Simulation summary

Formula, Space group, Theory, Volume [Å³/atom]
CsKPdH2, I4mm, r²SCAN, 24.5
Nb₂W₃Mo₄, "P3̄m1, #164", r²SCAN, 16.2
ZrRh₃Zn₂, "P3̄m1, #164", GGA-PBEsol, 14.4
Ta₂TiO₆, "P4₂/mnm, #136", r²SCAN, 11.6
Hf2Co2Au, P4/mbm, r²SCAN, 15.6
Ag₂GeSbS₄, "Pmn2₁, #31", r2SCAN+D3(BJ)-ATM, 22.0
Zr6CN4O, C2, r²SCAN, 12.3
Sc4RhAg3, P4/mmm, GGA-PBEsol, 18.5
TaNb₃Au₈, "Immm, #71", r²SCAN, 17.2
Mn₂FePtNi₈, "Cm, #8", PET-OMat-S (machine-learned potential), 11.7
Cu₄Zn₂Ge₂S₄Te₃Se, "P1, #1", PET-OMAD-S (machine-learned potential), 21.4
Y₆Zn₃Si₂Ge, "C2/m, #12", r2SCAN+D3(BJ), 21.6
CoPtGe₄, "R3̄m, #166", r²SCAN, 16.3
Pb₃Sn₃SeTe₅, "P2/m, #10", GGA-PBEsol, 31.4
Hf₄Mn₂Ir₄NiPtAl₄, "I4̄2m, #121", GGA-PBEsol, 14.8
Ga₈Sn, "I4/mmm, #139", GGA-PBEsol, 19.0